Calculated properties

OsAl (Pm-3m, #221), C at a vacancy trap on the Os sublattice, C coordinated by 2 Al and 3 Os by r²SCAN (remark: not checked against measurements) => Eb of interstitial C to the vacancy (no ZPE, Eb > 0 for attraction) 0.27 eV, vacancy trapping energy of interstitial carbon with zero-point correction (positive when trapping is favorable) 0.26 eV
diffusion of the pair of substitutional S and a vacancy on Si sites along the (114)[1-10] symmetric tilt grain boundary in C11b WSi2 by PBEsol (remark: not checked against measurements) => E_segr vs the same defect in bulk WSi2 (<0 = bound) -2.59 eV
amorphous mixed oxide of indium, gallium and zinc in the atomic proportions 4:1:1, O atom (bonded to 1 In, 1 Ga and 1 Zn at 1.89 to 2.09 Å), sample 1, generated by quenching, no defect introduced by r²SCAN (remark: such values missed their lab check; a learned potential made the glass) => C_Q(¹⁷O) 4.54 MHz, EFG asymmetry parameter η 0.74
bare Cu(111) surface, ordered monolayer of the phosphonic acid C8H19O3P (R-PO(OH)2 → RPO3* + H2, R = octyl), Γ = 3.64 molecules nm⁻², 1/cell by optB88-vdW on rev-vdW-DF2 geometries (remark: this kind of calculation missed its lab check; such changes were mostly too negative; noisy by about 0.05 eV) => ΔWF upon coating -0.68 eV
clean Rh(111) surface, C atom (in C10H10Co2O4; bonded to O and Co, and to Rh of the surface) of reacted dicobalt hexacarbonyl tert-butylacetylene (split into C10H10Co2O4 (on Rh) and 2 × CO (on Rh)), θ = 1.01 nm⁻² by PBEsol ΔSCF on r2SCAN+rVV10 geometries (remark: its lab check passed, but had no case like this; other products may be lower) => C 1s core-electron binding energy (CEBE) from EF on a scale anchored to one measured line 285.53 eV
amorphous InGaZnO4, In atom (bonded to 6 O; 2.81 Å from the defect) at interstitial H (charge -1; as H on metal; nearest metals Ga at 1.6 Å, In at 2.5 Å, In at 2.8 Å, In at 3.1 Å and Ga at 3.2 Å) by HSE06 on r2SCAN geometries (remark: such values missed their lab check, which had only other elements; a learned potential made the glass; usually not the lowest form at this charge) => indium-115 quadrupolar coupling C_Q 178 MHz
two-step thermal ALD of PtSi on the Si termination of PtSi(011) (axis convention b < a < c) with the PtF6 half-cycle followed by the Si2H6 half-cycle, doses: 10 Pa for 2 s then 100 Pa for 10 s, with 5 s purges by a mean-field microkinetic model on r2SCAN+rVV10//rev-vdW-DF2 (worse than guessing on published processes) (remark: this model missed its lab check; some by-products' volatility is assumed; saturation is unsure, as dense layers rebuild the surface; a dose's limit may be the assumed depth at some temperatures; near this end, the outcome rests on a by-product's vapour pressure, which is very unsure) => low-temperature edge of the ALD window for temperatures scanned from 50 to 400 °C 175 °C
HfO2 + 6.25 at.% Yb (cation basis), orthorhombic Pbca, antipolar, with 1.56% of O sites empty to balance the dopant charge, fully relaxed, single Hf30Yb2O63 SQS by PBEsol (remark: not checked against measurements; 4f levels left out) => calculated energy gap (counting any defect levels) 3.5 eV
the gas-phase reaction ScCl2I → ScCl2 + I by ωB97M-V//PBE0-D3(BJ) (remark: not checked against measurements; unsure, as CCSD(T) disagrees) => BDE_298 330.5 kJ mol⁻¹, Gibbs free energy of reaction at 298 K and 1 bar 293 kJ mol⁻¹, Gibbs free energy of reaction at 500 K and 1 bar 267 kJ mol⁻¹, Gibbs free energy of reaction at 700 K and 1 bar 240 kJ mol⁻¹
the gas-phase dissociative electron attachment e⁻ + C2F3 → C2F2 + F⁻, parent molecule: trifluorovinyl radical by r2SCAN-D4//ωB97X-D3(BJ) (remark: not checked against measurements) => thermodynamic energy threshold E_thr at 0 K 0.28 eV
Co(CO) adsorbed on Si-terminated CoSi2(111) precovered with 16.1 Si per nm², 1.12 nm² cell by rev-vdW-DF2 => net adsorbate charge (Bader partitioning of the electron density) -0.46 e, adsorption-induced work function change 0.24 eV, highest harmonic vibrational frequency of the adsorbate 1992 cm^-1
bare W(110), O atom (in C8H10O2Ru; bonded to C, and to 2 W of the surface) of the adsorbed product of the step Ru(dmbd)(CO)3 → Ru(dmbd)(CO)2* + CO* (dmbd = 2,3-dimethylbutadiene), coverage 0.88 per nm² by r2SCAN ΔSCF on r2SCAN+rVV10 geometries (remark: not checked against measurements; the product may have lower forms) => EB(O 1s) + φ(adsorbate-free surface) − EB(O 1s of gaseous Ru(dmbd)(CO)3, site bonded to C) -2.82 eV, initial-state part of the O 1s shift (relative to O bonded to C in gaseous Ru(dmbd)(CO)3, after adding the adsorbate-free surface's work function) 0.19 eV, final-state (screening) part of the O 1s shift (relative to O bonded to C in gaseous Ru(dmbd)(CO)3, after adding the adsorbate-free surface's work function) -3.01 eV